Calculations on interstitial H near the interface of nitrided SiO2 on Si(110) (5.1 Å into the amorphous SiO2 from interface 2, bonded to 1 O at charge +1, bonded to 1 Si at charge -1) with TASK (remark: one site in one model; shallow levels aren't counted; its depth differs with its charge) yield a stable charge state q for EF = EV (Si) of 1 e and a stable charge state at the Si CBM of -1 e.